Calculated properties

Formula  Theory  Valence offset (film less substrate) [eV]  Conduction offset (film less substrate) [eV]
F-43m NbFeSb(110) on F-43m ZnTe(110)  r2SCAN+rVV10 with HSE06 band edges  0.71  -0.06
Pbcn MgTe$_2$O$_5$(001)/P4/ncc Sr$_3$SiO$_5$(100)  r2SCAN+rVV10 with HSE06 band edges  0.78  -1.56